According to GGA-PBE, the O_N defect in Ta4CN2 (space group #139) (doped with 10% oxygen) has a DOS within ~0.4 eV of EF of 0.421 states/eV per atom.

According to GGA-PBEsol, the Al_Pt defect (site 3 of 3) in PdPt3Co4 (space group #47) (doped with 16.7% aluminum) has a DOS within ~0.4 eV of EF of 1.215 states/eV per atom, a spin polarisation of the electronic states near the Fermi level of -59.48 %, a total magnetic moment per cell of 15.51 Bohr magnetons and a maximum local spin moment of 1.688 Bohr magnetons.

At the WC level, the P_C defect (next to 3 Si) in Sn4Si4C5Ge3 (space group #6) (doped with 20% phosphorus) shows a DOS within ~0.4 eV of EF of 0.235 states/eV per atom.

According to GGA-PBEsol, Sn6InAu5 (space group #12) has a DOS within ~0.4 eV of EF of 0.400 states/eV per atom.

At the GGA-PBEsol level, gamma-Zn8Ag5 (remark: doubtful: the k-mesh, or the interpolation on it, may be too coarse) shows a DOS within ~0.4 eV of EF of 0.197 states/eV per atom.

At the PBEsol+D3 level, Cd2SnSe2Te (space group #156) shows a DOS within ~0.4 eV of EF of 0.140 states/eV per atom.

At the DFT-LDA level, ordered Hf0.5Zr0.5W0.5Mo1.5 (space group #160) shows a DOS within ~0.4 eV of EF of 0.568 states/eV per atom.

At the optB88-vdW level, Ta substituting for Nb in Nb2MoSi6 (space group C222) (25% Ta) shows a DOS within ~0.4 eV of EF of 0.304 states/eV per atom.

At the GGA-PBEsol level, ordered NiGe0.5Si0.5 (space group #26) shows a DOS within ~0.4 eV of EF of 0.289 states/eV per atom.

At the revPBE level, Co3Ta3Ge2Si (space group #189) (remark: doubtful: the average over energy may be far from the value at the Fermi level itself, and can even change the other way) shows a DOS within ~0.4 eV of EF of 0.753 states/eV per atom.

At the GGA-PBEsol level, Ni2PtIrCo4Si8 (space group #8) shows a DOS within ~0.4 eV of EF of 0.315 states/eV per atom and a mixing enthalpy with respect to Pm Co2PtNiSi4 and Pm Co2IrNiSi4 of -0.374 meV atom⁻¹.

At the GGA-PBEsol level, the B_C defect in Si7C (space group #2) (on 1 of 4 sublattice sites) (remark: doubtful: it relaxed to a cell whose proportions differ from the given one's by over 8%) shows a DOS within ~0.4 eV of EF of 0.117 states/eV per atom.